Computed values

BaO (P63/mmc), (0001) surface, ending in BaO over BaO, from the bulk band edges; r²SCAN+rVV10; electron affinity: 0.71 eV; vs measured: BaO (Fm-3m): electron affinity 1.3 eV
C6H7BrN2O3Pb (P21/c), (100) slab, outermost layer Br, subsurface H, from the bulk band edges; HSE06; electron affinity: 3.78 eV